Calculated properties

According to band alignment (HSE06, as a correction to r2SCAN+rVV10), the (100) face of strontium chromium fluoride SrCrF<sub>4</sub> (space group I4/mcm) (against: Si) has a CBO vs Si (HSE06, most stable facet) of 2.49 eV, a HSE06 hole barrier Φ<sub>h</sub> from Si at the lowest-energy surface of 0.71 eV and a min(CBO, VBO) vs. Si (HSE06) of 0.71 eV.
According to r2SCAN+rVV10, SrNi2Zn3 (space group P4/nmm) has a net magnetic moment μ of 0.00 μB per atom.
According to r²SCAN, the niobium arsenide Nb<sub>6</sub>As<sub>7</sub> (space group P-6m2) has a calculated density of 7.61 g/cm3, a formation energy with respect to competing phases of 68 meV per atom, a cohesive energy per atom of 5.20 eV/atom and a density of states at the Fermi level of 0.38 per eV per atom.
At the r²SCAN level, the (210) surface of ScNiAl (space group Pnma) (no spin) shows an electron work function of 3.90 eV.
At the r²SCAN level, the (013) face of barium calcium palladium silicide BaCaPd<sub>4</sub>Si<sub>4</sub> (space group Pmma) shows an E<sub>surf</sub> of 1.01 J/m2.
According to r²SCAN, the (023) Hf<sub>2</sub>TaO<sub>2</sub>N<sub>3</sub> surface (space group Cmcm) has an E<sub>surf</sub> of 1.37 J/m2.
At the r²SCAN level, the (001) face of sodium iridium oxide Na<sub>9</sub>Ir<sub>8</sub>O<sub>24</sub> (space group P-1) (slab: large) shows a r²SCAN ΔE<sub>ads</sub>(O) of 3.13 eV, an OOH adsorption energy using the regularized-restored SCAN (r²SCAN) functional of 4.18 eV and an E<sub>ads</sub>(O) − E<sub>ads</sub>(OOH) (r²SCAN) of -1.05 eV.
At the r2SCAN+D4 level, PtGaTe<sub>3</sub>Cl (space group P-3m1) shows a calculated density of 6.58 g/cm3, a formation energy with respect to competing phases of 37 meV per atom and a density of states at the Fermi level of 0.14 per eV per atom.
According to r²SCAN, the (10-10) Zn<sub>2</sub>Sc<sub>3</sub>In<sub>5</sub>Sn<sub>2</sub>O<sub>18</sub> surface (space group P3) has an E<sub>surf</sub> of 1.58 J/m2.
At the r2SCANh level, Bi<sub>8</sub>Ga<sub>14</sub>TiRuO<sub>36</sub> (space group P1) shows a calculated band gap including spin-orbit coupling of 1.34 eV, a calculated density of 7.16 g/cm3 and a formation energy with respect to competing phases of 22 meV per atom.
At the r²SCAN level, CsBa<sub>7</sub>Ir<sub>12</sub>O<sub>36</sub>(O<sub>2</sub>) (space group R3) shows a mean atomic volume of 14.7 A^3/atom.
At the r²SCAN level, the Ru-Ta-In compound Ru<sub>2</sub>TaIn (space group Fm-3m) shows an E<sub>form</sub> of -0.43 eV/atom.
At the r²SCAN level, the potassium tantalum nitride KTaN<sub>2</sub> (space group R3) shows a calculated density of 4.89 g/cm3, a formation energy with respect to competing phases of 75 meV per atom and a cohesive energy per atom of 5.64 eV/atom.
At the r2SCANh level, In8Ga24BiP31 (space group Cm) shows a mean atomic volume of 21.7 A^3/atom.
According to r2SCAN+rVV10, Sn(BF<sub>4</sub>)<sub>2</sub> (tin(II) tetrafluoroborate) (space group C2/m) has a G-modulus of 13 GPa and a Young's modulus (Y) of 36 GPa.
At the r²SCAN level, the yttrium iron gallium boride YFe<sub>3</sub>GaB (space group P6/mmm) shows a calculated density of 6.82 g/cm3, a formation energy with respect to competing phases of 92 meV per atom, a cohesive energy per atom of 4.81 eV/atom and a density of states at the Fermi level of 0.33 per eV per atom.
At the RPBE level, the (001) face of Cr-Fe-Pt compound CrFe<sub>2</sub>Pt<sub>4</sub> (space group C2/m) (slab: large) shows a RPBE adsorption energy of H of -0.25 eV, a RPBE adsorption energy of O of 1.16 eV and a hydrogen adsorption energy minus oxygen adsorption energy calculated with the RPBE functional of -1.41 eV.
According to G0W0 with spin-orbit coupling, RbIn4As3S2 (space group P-4m2) has a calculated bandgap energy of 1.07 eV.
According to r²SCAN, the (21-31) face of Zr-Fe-Co compound Zr<sub>2</sub>Fe<sub>3</sub>Co (space group R-3m) has an electron work function of 3.67 eV.
According to r2SCAN+rVV10, the Mg-Ta-Nb compound MgTaNb<sub>2</sub> (space group P4/nmm) has an E<sub>form</sub> of 0.13 eV/atom.
According to r²SCAN, the (013) surface of Sr2Pd2Pt (space group Immm) has an E<sub>surf</sub> of 0.94 J/m2.
According to r2SCAN+rVV10, the (110) RbKNaBiTe<sub>3</sub> surface (space group P2<sub>1</sub>3) has an E<sub>surf</sub> of 0.30 J/m2.
At the PBEsol level, the palladium platinum scandium oxide PdPt<sub>3</sub>Sc<sub>4</sub>O<sub>14</sub> (space group R-3m) shows a net magnetic moment μ of 0.00 μB per atom.
According to r2SCANh, NaLiSc<sub>2</sub>Hf<sub>4</sub>S<sub>12</sub> (space group C2/m) has an E<sub>form</sub> of -1.94 eV/atom.